Calculated properties

PBEsol+DMFT run on barium titanium oxide (Ba2Ti5O9) in No. 123, La_Ba, on 1 of 4 sublattice sites finished: largest persistent d-electron local moment in the paramagnet = 0.202 μB, maximum instantaneous local moment of a d shell = 1.444 μB
PBEsol+DMFT run on Mn4AuC2As in P-6m2, Ti substituting for Mn (site 1 of 2), 1 in 16 finished: largest persistent d-electron local moment in the paramagnet = 2.518 μB, maximum instantaneous local moment of a d shell = 2.964 μB
PBEsol+DMFT run on cobalt gallium germanide (Co2GaGe2) in No. 164, (0001) surface plane, 4.7 Å thick film finished: largest persistent d-electron local moment in the paramagnet = 0.220 μB, maximum instantaneous local moment of a d shell = 1.408 μB, quasiparticle mass renormalization = 1.408
PBEsol+DMFT run on Pd7Cu intermetallic in No. 225, Zn_Cu, on 1 of 4 sublattice sites finished: largest persistent d-electron local moment in the paramagnet = 0.105 μB, maximum instantaneous local moment of a d shell = 0.706 μB
PBEsol+DMFT run on MnFeB3 in Cmcm, (001) surface, 5.9 Å film finished: largest persistent d-electron local moment in the paramagnet = 2.581 μB, maximum instantaneous local moment of a d shell = 2.973 μB
PBEsol+DMFT run on AuCoS2 in R-3m, Ni substituting for Co, 1 in 7 finished: largest persistent d-electron local moment in the paramagnet = 0.352 μB, maximum instantaneous local moment of a d shell = 1.273 μB
PBEsol+DMFT run on niobium nitride (Nb4N5) in No. 87 finished: largest persistent d-electron local moment in the paramagnet = 0.089 μB, maximum instantaneous local moment of a d shell = 1.550 μB
PBEsol+DMFT run on hafnium nickel phosphide (HfNi11P) in No. 12 finished: largest persistent d-electron local moment in the paramagnet = 0.205 μB, maximum instantaneous local moment of a d shell = 1.028 μB
PBEsol+DMFT run on FeBi2 intermetallic in No. 140 finished: largest persistent d-electron local moment in the paramagnet = 2.104 μB, maximum instantaneous local moment of a d shell = 2.457 μB
PBEsol+DMFT run on scandium indium manganese selenide (ScInMnSe3) in No. 63, (110) surface plane, 7.4 Å thick film (remark: not the ground state) finished: largest persistent d-electron local moment in the paramagnet = 4.270 μB, maximum instantaneous local moment of a d shell = 4.335 μB
PBEsol+DMFT run on IrNi2Sb6 in P-31m finished: largest persistent d-electron local moment in the paramagnet = 0.026 μB, maximum instantaneous local moment of a d shell = 0.970 μB, quasiparticle mass renormalization = 1.039
PBEsol+DMFT run on Mn5Fe3Co4Sn2Si2 in No. 121 finished: largest persistent d-electron local moment in the paramagnet = 3.094 μB, maximum instantaneous local moment of a d shell = 3.343 μB
PBEsol+DMFT run on LuFe4Al8 intermetallic in No. 139, neutral Al_Fe, 26 atoms per supercell finished: largest persistent d-electron local moment in the paramagnet = 1.099 μB, maximum instantaneous local moment of a d shell = 1.940 μB
PBEsol+DMFT run on zirconium manganese boride (ZrMn2B2) in No. 139, neutral B_i, 25 atoms per supercell finished: largest persistent d-electron local moment in the paramagnet = 1.118 μB, maximum instantaneous local moment of a d shell = 2.201 μB
PBEsol+DMFT run on calcium manganese fluoride (CaMnF6) in No. 12, (010) surface plane, 8.6 Å thick film finished: largest persistent d-electron local moment in the paramagnet = 2.942 μB, maximum instantaneous local moment of a d shell = 3.101 μB
PBEsol+DMFT run on MoAlN2 in P3m1 finished: largest persistent d-electron local moment in the paramagnet = 0.290 μB, maximum instantaneous local moment of a d shell = 1.788 μB, quasiparticle mass renormalization = 1.178
PBEsol+DMFT run on brownmillerite Sr2MnGaO5, neutral Cu_i, 36 atoms per supercell finished: largest persistent d-electron local moment in the paramagnet = 4.628 μB, maximum instantaneous local moment of a d shell = 4.668 μB
PBEsol+DMFT run on 1T-vanadium disulfide, Te_V, Te doping level: 11.1% finished: largest persistent d-electron local moment in the paramagnet = 0.540 μB, maximum instantaneous local moment of a d shell = 1.876 μB
PBEsol+DMFT run on zirconium niobium nickel germanide (ZrNbNi2Ge4) in No. 99, neutral Va_Ge (site 1 of 3), 32 atoms per supercell finished: largest persistent d-electron local moment in the paramagnet = 0.140 μB, maximum instantaneous local moment of a d shell = 1.755 μB
PBEsol+DMFT run on Pt6PdNi in P4/mmm finished: largest persistent d-electron local moment in the paramagnet = 0.579 μB, maximum instantaneous local moment of a d shell = 1.076 μB
PBEsol+DMFT run on VSnS3Te in No. 156 finished: largest persistent d-electron local moment in the paramagnet = 1.218 μB, maximum instantaneous local moment of a d shell = 2.124 μB
PBEsol+DMFT run on TiFe2Si in Fm-3m, (110) surface, 9.9 Å film finished: largest persistent d-electron local moment in the paramagnet = 0.427 μB, maximum instantaneous local moment of a d shell = 1.770 μB, quasiparticle mass renormalization = 1.426
PBEsol+DMFT run on MnFeGa intermetallic in No. 107, (110) surface plane, 5.5 Å thick film finished: largest persistent d-electron local moment in the paramagnet = 2.822 μB, maximum instantaneous local moment of a d shell = 3.184 μB
PBEsol+DMFT run on CaCu2AsP in No. 156 finished: largest persistent d-electron local moment in the paramagnet = 0.012 μB, maximum instantaneous local moment of a d shell = 0.406 μB, quasiparticle mass renormalization = 1.002
PBEsol+DMFT run on Y-124 (Y124) finished: largest persistent d-electron local moment in the paramagnet = 0.486 μB, maximum instantaneous local moment of a d shell = 0.904 μB
PBEsol+DMFT run on barium manganese rhodium phosphide (BaMnRhP2) in No. 119, neutral Va_P, 25 atoms per supercell finished: largest persistent d-electron local moment in the paramagnet = 2.933 μB, maximum instantaneous local moment of a d shell = 3.214 μB
PBEsol+DMFT run on zirconium nickel phosphide (ZrNi4P2) in No. 136 finished: largest persistent d-electron local moment in the paramagnet = 0.077 μB, maximum instantaneous local moment of a d shell = 0.995 μB
PBEsol+DMFT run on cinnabar (HgS) in P3221, Nb substituting for Hg, 1 in 12 finished: largest persistent d-electron local moment in the paramagnet = 1.493 μB, maximum instantaneous local moment of a d shell = 2.141 μB
PBEsol+DMFT run on WCrMn4 intermetallic in No. 216, Ni_Cr, on 1 of 4 sublattice sites finished: largest persistent d-electron local moment in the paramagnet = 0.845 μB, maximum instantaneous local moment of a d shell = 2.279 μB
PBEsol+DMFT run on rubidium iron gallium fluoride (RbFeGaF6) in No. 149, neutral Rb_i, 27 atoms per supercell finished: largest persistent d-electron local moment in the paramagnet = 3.938 μB, maximum instantaneous local moment of a d shell = 3.946 μB
PBEsol+DMFT run on ScZrIrCo intermetallic in No. 216 finished: largest persistent d-electron local moment in the paramagnet = 0.656 μB, maximum instantaneous local moment of a d shell = 1.518 μB, quasiparticle mass renormalization = 1.875
PBEsol+DMFT run on MnPdCo6 intermetallic in No. 187 finished: largest persistent d-electron local moment in the paramagnet = 3.122 μB, maximum instantaneous local moment of a d shell = 3.421 μB